Compound	Space group	System	Theory	Remark	Result
cristobalite-like GeSe2	I-42d	Y on Ge's site	HSE06 hybrid DFT	the host's gap may be too narrow; not checked against measurements	transition level above valence band (+1/-1) 0.70 eV; transition level below conduction band (+1/-1) 1.78 eV
copper interstitial in amorphous Hf2Si2O5N2	-	mean over the most stable site of each cell	HSE06 on r2SCAN geometries	not checked against measurements; a learned potential made the glass	transition level above valence band (+2/+1) 1.25 eV; transition level above valence band (+1/-1) 3.06 eV
wurtzite GaN	P63mc	Ta on Ga's site	r2SCAN with HSE06 band edges + a polaron self-interaction correction	spin-orbit coupling matters here, and is left out; less sure for a partly filled d or f shell; the host's gap may be too narrow	transition level above valence band (+2/+1) 2.81 eV; transition level below conduction band (+2/+1) 0.40 eV
monoclinic Ga2O3	-	Ti at an interstitial site	HSE06 + a hydrogenic model with r2SCAN's band mass	a lower state may be missing; less sure for a partly filled d or f shell; the host's gap may be too narrow; this method missed its lab check	transition level above valence band (+2/+1) 4.10 eV; transition level below conduction band (+2/+1) 0.12 eV; transition level above valence band (+1/0) 4.19 eV; transition level below conduction band (+1/0) 0.03 eV